{"compound": "substitutional NO on the Se site in freestanding single-layer 1T-PtSe2", "method": "HSE06", "remark": "depends on the cell's size; a hybrid suits the metal reservoir poorly; not checked against measurements", "formation energy when neutral (from N2 gas, O2 gas and solid Se) [eV]": 1.96}
{"compound": "m-ZrO2", "system": "Tc_Zr, net spin 1 μB at charge -4 and 0 μB at charge -5", "method": "HSE06", "remark": "one charge is never the lowest (negative U); such energies were too low in their lab check", "vertical photoionisation energy for electron release from charge state -5 [eV]": 1.28}